wurtzite Al0.75Sc0.25N with Ga on 8.33% of the cation sites, (0001) film at 0% biaxial strain, one quasi-random Al32Sc12Ga4N48 cell, uniform polarization reversal through the layered hexagonal structure | DFT-r2SCAN (remark: the same calculation in r2SCAN+rVV10 missed its lab check; real films switch at far lower fields) | intrinsic Ec from the steepest slope of the path (forward) 28.3 MV/cm | Ec (intrinsic, max. path slope, backward) 27.5 MV/cm
polar orthorhombic (Pca21) HfO2 with Ce on 6.25% of the cation sites, stress-free, one quasi-random Hf30Ce2O64 cell, uniform polarization reversal with oxygen crossing the cation planes, through Pbcm | DFT-PBEsol (remark: the same calculation in r2SCAN+rVV10 missed its lab check; real films switch at far lower fields) | intrinsic Ec from the steepest slope of the path (forward) 18.8 MV/cm | Ec (intrinsic, max. path slope, backward) 18.8 MV/cm
wurtzite GaN with Zn on 33.3% of the cation sites and Nb on 16.7% of the cation sites, stress-free, one quasi-random Ga24Zn16Nb8N48 cell, uniform polarization reversal through the layered hexagonal structure | DFT-PBEsol (remark: the same calculation in r2SCAN+rVV10 missed its lab check; real films switch at far lower fields) | intrinsic Ec from the steepest slope of the path (forward) 16.5 MV/cm | Ec (intrinsic, max. path slope, backward) 20.2 MV/cm
polar orthorhombic (Pca21) Hf0.5Zr0.5O2 with Ga on 6.25% of the cation sites and compensating vacancies on 1.56% of the O sites, (111) film at 0% biaxial strain, one quasi-random Hf15Zr15Ga2O63 cell, uniform polarization reversal with oxygen crossing the cation planes, through Pbcm | r2SCAN+rVV10 (remark: this method missed its lab check; real films switch at far lower fields) | intrinsic Ec from the steepest slope of the path (forward) 16.2 MV/cm | Ec (intrinsic, max. path slope, backward) 15.4 MV/cm
HfO2:Ti (Pca2₁, Ti on 6.25% of cation sites), stress-free, one quasi-random Hf30Ti2O64 cell, uniform polarization reversal with oxygen crossing the cation planes, through Pbcm | DFT-PBEsol (remark: the same calculation in r2SCAN+rVV10 missed its lab check; real films switch at far lower fields) | intrinsic Ec from the steepest slope of the path (forward) 17.4 MV/cm | Ec (intrinsic, max. path slope, backward) 17.3 MV/cm
wz-GaN with a cation-site In concentration of 33.3%, (0001) film at +3% biaxial strain, one quasi-random Ga32In16N48 cell, uniform polarization reversal through the layered hexagonal structure | DFT (LDA) (remark: the same calculation in r2SCAN+rVV10 missed its lab check; real films switch at far lower fields) | intrinsic Ec from the steepest slope of the path (forward) 30.6 MV/cm | Ec (intrinsic, max. path slope, backward) 30.8 MV/cm
HfO2:Ti (Pca2₁, Ti on 3.12% of cation sites), stress-free, one quasi-random Hf31TiO64 cell, uniform polarization reversal with the polar and spacer layers swapping roles | DFT-r2SCAN (remark: the same calculation in r2SCAN+rVV10 missed its lab check; real films switch at far lower fields) | intrinsic Ec from the steepest slope of the path (forward) 18.0 MV/cm | Ec (intrinsic, max. path slope, backward) 18.0 MV/cm
wurtzite AlN with Yb on 16.7% of the cation sites, stress-free, one quasi-random Al40Yb8N48 cell, uniform polarization reversal through the layered hexagonal structure | DFT-PBEsol (remark: the same calculation in r2SCAN+rVV10 missed its lab check; real films switch at far lower fields) | intrinsic Ec from the steepest slope of the path (forward) 21.5 MV/cm | Ec (intrinsic, max. path slope, backward) 21.5 MV/cm